First-principles data

r²SCAN gives GaMgNiRh (space group F-43m, no. 216) a mean atoms-in-molecules (AIM) charge on Mg of 1.60 e, a mean atoms-in-molecules (AIM) charge on Ni of -0.54 e, a mean atoms-in-molecules (AIM) charge on Rh of -1.29 e and a mean atoms-in-molecules (AIM) charge on Ga of 0.23 e.